WMoS4 (tungsten molybdenum sulfide) in P-6m2, hexagonal | LDA | V/N: 17 A^3/atom
BC2N in P2221 | GGA-PBE | V/N: 6 A^3/atom